crystal, space group, system, functional, result
monoclinic Lu6TaNbO14, "C2/m, monoclinic", -, GGA-PBE, volume 12.6 Å³ per atom
half-Heusler TiPtGe, F-43m, -, HSE, calculated widest gap near the Fermi level 1.599 eV; calculated gap between filled and empty levels 1.599 eV
rhombohedral ordered Sc0.75Al0.25N, "R-3m, rhombohedral", "neutral scandium monovacancy (site 1 of 2), 32 atoms per supercell, pure elements as reference", GGA-PBEsol, defect formation energy 9.86 eV
orthorhombic ordered WGe0.5Si1.5, "Amm2, orthorhombic", -, PET-OMAD-S (machine-learned potential), bulk modulus 208 GPa